{"compound": "InGa3Se3S", "space_group": "P3m1", "system": "+0.5% uniaxial strain along [0001]", "method": "r2SCAN+rVV10", "directional harmonic mean hole mass ⟨1/mh*⟩⁻¹ [m₀]": 0.338}